Formula & System & Method & Remark & Highest stable charge [e] \\
\hline
rutile (titanium(IV) oxide) & $\mathrm{Cu_{Ti}}$ & DD-RSH-CAM & this method missed its lab check & 1 \\